First-principles data

tetragonal Pd8Al(001) surface (I4/mmm, tetragonal), 7.7 Å thin film | HSE06 hybrid DFT (remark: doubtful: it includes the strain energy of another functional's geometry) | surface energy per unit area 1.5 J m-2
M-type YTaO4(110) surface, 4.7 Å thin film | r2SCAN+rVV10 | surface energy per unit area 1.4 J m-2
tetragonal Zr2AsN(110) surface (P4/mmm, tetragonal), 7.6 Å thin film | GGA-PBEsol | surface energy per unit area 0.1 J m-2
Mg2YAg (F-43m), (110) surface, 7.4 Å film | HSE06 hybrid DFT (remark: doubtful: it includes the strain energy of another functional's geometry) | surface energy per unit area 0.9 J m-2
tetragonal Ti4CrPd3(110) surface (P4/mmm, tetragonal), 6.2 Å thin film | GGA-PBEsol | surface energy per unit area 2.1 J m-2
orthorhombic LiSrBi(100) surface (Pnma, orthorhombic), 16.2 Å thin film | DFT-LDA (remark: doubtful: it includes the strain energy of another functional's geometry) | surface energy per unit area 0.9 J m-2
Mg3TiRh4 (R-3m), (11-20) surface, 10.9 Å film | PET-MAD-S 1.6 (machine-learned potential) | surface energy per unit area 2.0 J m-2
tetragonal MgC2(110) surface (P4_2/mnm, tetragonal), 13.9 Å thin film | GGA-PBEsol | surface energy per unit area 0.8 J m-2
hexagonal Au2Ag7(10-10) surface (P-62m, hexagonal), 20.6 Å thin film | r2SCAN+SOC (remark: doubtful: it includes the strain energy of another functional's geometry) | surface energy per unit area 1.0 J m-2
tetragonal TiNi8(110) surface (I4/mmm, tetragonal), 15.8 Å thin film | MEAM (force field) | surface energy per unit area 1.8 J m-2
delafossite AgAlO2(10-10) surface (R-3m, rhombohedral), 5.0 Å thin film | PET-MAD-S 1.6 (machine-learned potential) | surface energy per unit area 1.7 J m-2
rhombohedral Ru2Co2NiAl5(11-20) surface (R-3m, rhombohedral), 4.1 Å thin film | SevenNet-l3i5 (machine-learned potential) | surface energy per unit area 1.9 J m-2